Calculations on the (11$\bar{2}$0) facet of LiAuC$_2$ in #187 (t$_{film}$ = 5.6 Å) with DFT-PBEsol yield an electron affinity of 4.41 eV.

With HLE16, we obtain for the (11$\bar{2}$0) facet of Li$_3$CuCl$_4$ in #160 (t$_{film}$ = 5.7 Å) an electron affinity of 2.80 eV.

With DFT-PBEsol, we obtain for the (11-20) surface of LaAuZnAs2 in P3m1 (6.5 Å film) an electron affinity of 3.53 eV.

Calculations on the (11$\bar{2}$0) facet of Y$_3$ScC$_2$Se$_2$ in #156 (t$_{film}$ = 9.1 Å) with DFT-r2SCAN yield an electron affinity of 3.35 eV.

With DFT-HSE06, we obtain for the (100) facet of HfZrSn$_2$S$_8$ in #119 (t$_{film}$ = 12.5 Å) an electron affinity of 5.21 eV.

Calculations on the (100) facet of aluminum arsenate in #65 (t$_{film}$ = 6.0 Å) with vdW-DF-cx yield an electron affinity of 7.96 eV.

Calculations on a sheet of SnHfSe$_3$ in #11 (layer count 2) with r2SCAN+rVV10 yield an electron affinity of 4.80 eV.

With DFT-PBEsol, we obtain for the (100) facet of AcHO$_2$ in #11 (t$_{film}$ = 13.0 Å) an electron affinity of 1.53 eV.

With r2SCAN+SOC, we obtain for the (100) surface of SrLa2S2F4 in I4/mmm (6.0 Å film) an electron affinity of 2.61 eV.

Calculations on a sheet of Sb2SSeTe in Cm (2 layers) with HSE06+D3 (remark: doubtful) yield an electron affinity of 5.12 eV.

Calculations on the (001) facet of Al$_2$V$_2$O$_7$ in #15 (t$_{film}$ = 9.7 Å) with DFT-r2SCAN yield an electron affinity of 5.04 eV.

With r2SCAN+D3(BJ), we obtain for a sheet of InRhF$_6$ in #12 (layer count 2) an electron affinity of 5.52 eV.

With HSEsol+SOC, we obtain for the (11$\bar{2}$0) facet of Cd$_2$In$_2$O$_5$ in #160 (t$_{film}$ = 5.3 Å) an electron affinity of 4.40 eV.

Calculations on a neutral vacancy on the selenium sublattice (VSe) in a sheet of Mg$_2$SeI$_2$ (35-atom supercell) with DFT-HSE06 yield an electron affinity of 3.15 eV.

Calculations on a sheet of nickel perrhenate in #164 (layer count 2) with r2SCAN+rVV10 yield an electron affinity of 5.18 eV.

With DFT-PBEsol, we obtain for the (100) surface of InAl4N5 in I-4 (7.1 Å film) an electron affinity of 5.32 eV.

With DFT-r2SCAN, we obtain for the (100) facet of CsNa$_2$H$_3$ in #71 (t$_{film}$ = 8.2 Å) an electron affinity of 0.49 eV.

Calculations on the (010) facet of Bi$_2$InS$_4$Cl in #12 (t$_{film}$ = 9.7 Å) with DFT-r2SCAN yield an electron affinity of 4.16 eV.

With PBEsol+D3, we obtain for the (100) facet of In$_4$GaP$_4$As in #119 (t$_{film}$ = 4.1 Å) an electron affinity of 3.82 eV.

With DFT-r2SCAN, we obtain for a (11-20) film of ZnAlPS (thickness: approx. 13 Å, indexing: ordered cell, substitution: Sb for outermost P) an electron affinity of 3.82 eV.

Calculations on the (010) facet of Li$_2$TlCl$_3$ in #71 (t$_{film}$ = 12.8 Å) with DFT-HSE06 yield an electron affinity of 2.59 eV.

With DFT-r2SCAN, we obtain for the (010) facet of germania in #9 (t$_{film}$ = 13.4 Å) (remark: doubtful: the cells may differ in a second way, such as a distortion that only some of them made, so their differences needn't come from the stated change) an electron affinity of 4.85 eV.

With DFT-PBEsol, we obtain for the (100) facet of Pb$_2$SeTe in #59 (t$_{film}$ = 4.4 Å) an electron affinity of 3.53 eV.

With r2SCAN+SOC, we obtain for the (010) facet of BaAu$_2$SnS$_4$ in #23 (t$_{film}$ = 7.7 Å) an electron affinity of 4.05 eV.

Calculations on a sheet of FeC$_6$Sn$_2$N$_6$ in #147 (layer count 2) with HSE06+D3 (remark: doubtful: the cell isn't fully relaxed) yield an electron affinity of 1.41 eV.

Calculations on the (100) facet of Be$_2$Zn$_3$SSe$_4$ in #119 (t$_{film}$ = 3.8 Å) with DFT-r2SCAN yield an electron affinity of 2.64 eV.

Calculations on the (110) facet of LiSb$_3$O$_4$Cl$_2$ in #38 (t$_{film}$ = 5.6 Å) with HISS (remark: doubtful: the cell's symmetry or starting geometry may have kept it from a lower structure) yield an electron affinity of 2.63 eV.

With DFT-HSE06, we obtain for the (100) facet of BeCd$_3$S$_4$ in #121 (t$_{film}$ = 11.2 Å) an electron affinity of 5.02 eV.

With DFT-HSE06, we obtain for the (010) facet of In$_5$PAsSb$_3$ in #44 (t$_{film}$ = 4.5 Å) an electron affinity of 3.72 eV.

With DFT-r2SCAN, we obtain for the (010) facet of BiAlTe$_3$ in #11 (t$_{film}$ = 4.1 Å) an electron affinity of 3.65 eV.

Calculations on the (010) surface of GaAl3BAs5 in Imm2 (7.7 Å film) with DFT-PBEsol yield an electron affinity of 4.60 eV.

Calculations on a sheet of InSbTe3 in Pnma (2 layers) with DFT (LDA) yield an electron affinity of 4.68 eV.